Simulation summary

Q: What does rVV10 give for Ca$_2$PF in Pmmn (ε$_{biax}$ = +1% in the (001) plane)?
A: The energy relative to the unstrained cell is 1.282 meV/atom and the mean in-plane stress, positive in tension is 1.029 GPa.

Task: estimate the DFT (r2SCAN) result for RbTaF6 in Fm-3m (+3% uniaxial strain along [111]).
Answer: energy relative to the unstrained cell 0.215 meV/atom and uniaxial stress, positive in tension 0.093 GPa

Task: estimate the r²SCAN+D3(BJ) result for ordered Hf$_{0.5}$Zr$_{0.5}$S$_2$ in P-3m1 (ε$_{biax}$ = +0.75% in the (0001) plane).
Answer: energy relative to the unstrained cell 1.248 meV/atom and mean in-plane stress, positive in tension 1.273 GPa

Q: What does SOGGA give for KRbLaYTe$_4$ in P2/m (ε$_{biax}$ = -1.6% in the (001) plane)?
A: The energy relative to the unstrained cell is 3.224 meV/atom and the mean in-plane stress, positive in tension is -0.874 GPa.

Q: What does vdW-DF3-opt2 give for ordered Ge$_{0.75}$Si$_{0.25}$ in Pmma (ε$_{biax}$ = -1.5% in the (010) plane)?
A: The energy relative to the unstrained cell is 5.392 meV/atom and the mean in-plane stress, positive in tension is -2.589 GPa.

Q: What does PET-OMat-S+D3(BJ) (machine-learned potential) give for W$_3$MoS$_2$Se$_6$ in P3m1 (ε$_{biax}$ = -0.75% in the (0001) plane)?
A: The energy relative to the unstrained cell is 1.603 meV/atom and the mean in-plane stress, positive in tension is -1.786 GPa.

Q: What does PET-OMAD-S (machine-learned potential) give for Ga$_5$PAsSb$_3$ in R3m (ε$_{biax}$ = +0.8% in the (10-10) plane)?
A: The energy relative to the unstrained cell is 1.080 meV/atom and the mean in-plane stress, positive in tension is 0.848 GPa.

Task: estimate the r²SCAN+D4 result for CuAlCOCl4 in P-1 (+0.5% uniaxial strain along [100]).
Answer: energy relative to the unstrained cell 0.033 meV/atom and uniaxial stress, positive in tension 0.059 GPa

Task: estimate the DFT-PBEsol result for CaMg$_5$P$_4$ in P-3m1 (ε$_{biax}$ = +2.4% in the (0001) plane).
Answer: energy relative to the unstrained cell 10.01 meV/atom and mean in-plane stress, positive in tension 3.178 GPa

Q: What does DFT-PBEsol give for Ga$_3$AlP$_2$Sb$_2$ in Cmm2 (+4.5% axial strain in the [001] direction)?
A: The energy relative to the unstrained cell is 11.35 meV/atom and the uniaxial stress, positive in tension is 3.521 GPa.

Q: What does DFT (r2SCAN) give for disilicon dinitride oxide in Cmc2$_1$ (ε$_{biax}$ = +0.8% in the (100) plane)?
A: The energy relative to the unstrained cell is 1.419 meV/atom and the mean in-plane stress, positive in tension is 2.395 GPa.

Task: estimate the DFT (r2SCAN) result for In$_2$Al$_4$P$_3$As$_3$ in P3m1 (ε$_{biax}$ = -1% in the (0001) plane).
Answer: energy relative to the unstrained cell 2.434 meV/atom and mean in-plane stress, positive in tension -1.690 GPa